{"formula": "argon–osmium neutral-atom pair in isolation", "case": "interaction energy as a fraction of the bare internuclear repulsion, lowest state identified", "xc": "scalar-relativistic r2SCAN", "remark": "not checked against measurements; lacks spin-orbit coupling, which matters here", "screening function (1 Å apart)": 0.00710, "screening function (1.1 Å apart)": 0.00495, "screening function (1.2 Å apart)": 0.00349, "screening function (1.3 Å apart)": 0.00247, "screening function (1.4 Å apart)": 0.00175, "screening function (1.5 Å apart)": 0.00125}